{"compound": "RuO₄", "space_group": "C2/c, No. 15", "system": "external pressure of 6 GPa", "method": "PET-OMat-S+D3(BJ) (machine-learned potential)", "mean atomic volume [Å3/atom]": 12.7}
{"compound": "AuScPb₂", "space_group": "Fm3̄m, No. 225", "method": "DFT (LDA)", "mean atomic volume [Å3/atom]": 22.4}
{"compound": "NaMgAs", "space_group": "P4/nmm, No. 129", "system": "-1% [100] uniaxial strain", "method": "DFT (r2SCAN)", "E_strain [meV per atom]": 0.567, "applied uniaxial stress (σ > 0 for tension) [GPa]": -0.801}
{"compound": "InSbSTe₂", "system": "two-dimensional structure, constrained to the BiSbSTe₂ lattice", "method": "HSEsol", "calculated direct gap Eg,dir [eV]": 1.017}
{"compound": "ordered Ga₁.₅Al₀.₅O₃", "space_group": "R3, No. 146", "system": "[112̄0] axis strained by +3.6%, remaining dimensions unchanged", "method": "SevenNet-l3i5 (machine-learned potential)", "E_strain [meV per atom]": 13.64, "applied uniaxial stress (σ > 0 for tension) [GPa]": 12.01}
{"compound": "HfGeO₄", "space_group": "Pc, No. 7", "method": "SevenNet-0+D3(BJ) (machine-learned potential)", "remark": "without LO-TO splitting", "highest optical phonon frequency at Γ [cm⁻¹]": 763}
{"compound": "Ho₃Ni₆Ge₂", "space_group": "Im3̄m, No. 229", "method": "DFT (PBE)", "E_form [eV/atom]": -0.60}
{"compound": "cubic HfO₂", "space_group": "Fm3̄m, No. 225", "system": "external pressure of 3 GPa", "method": "DFT (PBE)", "directionally averaged hole effective mass (harmonic mean) [m0]": 0.734}
{"compound": "TaWSSe₃", "space_group": "P3m1, No. 156", "method": "PBE+D3(BJ)", "mean atomic volume [Å3/atom]": 19.9}
{"compound": "HfMo₂Si₆", "space_group": "C222, No. 21", "method": "DFT (r2SCAN)", "mean atomic volume [Å3/atom]": 14.2}
{"compound": "ZnIn₂S₄", "system": "two-dimensional structure, both in-plane lattice constants changed by +2.4%", "method": "PBE+D4", "remark": "doubtful", "vacuum work function [eV]": 4.51}
{"compound": "LiAgCl2", "space_group": "R-3m", "system": "-3% uniaxial strain along [0001], other dimensions held", "method": "PBE+D3(BJ)", "directionally averaged hole effective mass (harmonic mean) [m0]": 0.959, "E_strain [meV per atom]": 3.570, "applied uniaxial stress (σ > 0 for tension) [GPa]": -2.058}
{"compound": "CsPbI3", "space_group": "Pm-3m", "system": "on the lattice of CsPbBr3", "method": "r2SCAN+D3(BJ)", "calculated band-gap energy [eV]": 0.79}
{"compound": "ordered Ba₀.₅Sr₀.₅Ga₅", "space_group": "P6/mmm, No. 191", "method": "PET-OMAD-S (machine-learned potential)", "mean atomic volume [Å3/atom]": 21.3}
{"compound": "ReSSe", "space_group": "R3m, No. 160", "method": "rVV10", "mean atomic volume [Å3/atom]": 19.5}
{"compound": "Pb₂ZrSnO₆", "space_group": "I4mm, No. 107", "method": "MACE-MPA-0 (machine-learned potential)", "energy relative to the ordered Pmm2 structure [meV per atom]": -12.30}